DFT results

Crystal, System, Functional, Remark, Result
"amorphous SiO2 after drying, with 1.4 free OH/nm² and exposed, strained Si centers", "C atom (in C4F6; bonded to 2 C and F) of reacted hexafluorobutadiene (inserted into a surface Si-O bond), coverage 0.69 per nm²", PBEsol ΔSCF on r²SCAN+rVV10 geometries, "its lab check passed, but had no case like this; one small patch, and a learned potential made the glass; the surface is metastable, as it has a lower form; other products may be lower", C 1s XPS peak position on a binding-energy scale zeroed at the adsorbate-free surface's vacuum level and calibrated with one measured line 293.31 eV
O(2×2)/Ru(0001) surface with hcp-site O at 1/4 ML coverage, "C atom (in C2H6N; bonded to 3 H and N; C-N 1.46 Å) of the adsorbed product of the step Ti(NMe2)4 → Ti(NMe2)3* + NMe2*, coverage 0.99 per nm²", RPBE ΔSCF on r²SCAN+rVV10 geometries, "its lab check passed, but had no case like this; the product may have lower forms", binding energy Eb of the carbon 1s level with respect to the Fermi energy after calibration to one experimental line 285.47 eV